Calculated properties

When Sc₃Ti₃N₅ in R3m is calculated with r²SCAN, the shear modulus is 135 GPa and the E-modulus is 335 GPa.
We ran r²SCAN on LiCu₂MgAlTe₄ in Pnma and found that its shear modulus is 21 GPa and its E-modulus is 53 GPa.
We ran r²SCAN on Sc2MgC in P4/nmm and found that its shear modulus is 49 GPa and its E-modulus is 118 GPa.
When VSn3 in P42/mnm is calculated with GGA-PBEsol, the shear modulus is 41 GPa and the E-modulus is 106 GPa.
When NiRh₂ in P6₃/mmc is calculated with r²SCAN, the shear modulus is 98 GPa and the E-modulus is 259 GPa.
We ran r²SCAN+rVV10 on Cs₂GeF₆ in Fm3̄m and found that its shear modulus is 7 GPa and its E-modulus is 20 GPa.
When CsLiZn₁₂Al₂ in P3̄m1 is calculated with r²SCAN+rVV10, the shear modulus is 25 GPa and the E-modulus is 66 GPa.
When YRh₂P₂ in I4/mmm is calculated with r²SCAN, the shear modulus is 81 GPa and the E-modulus is 211 GPa.
When NiBe₇Zn₄ in R3̄m is calculated with r²SCAN, the shear modulus is 114 GPa and the E-modulus is 264 GPa.
When BaAl₃O(BO₃)₃ in P2₁3 is calculated with r²SCAN, the shear modulus is 15 GPa and the E-modulus is 35 GPa.
We ran r²SCAN on In₂CrTe₄ in C2 and found that its shear modulus is 12 GPa and its E-modulus is 30 GPa.
When MgZnSnGeN₄ in Pc is calculated with r²SCAN, the shear modulus is 80 GPa and the E-modulus is 206 GPa.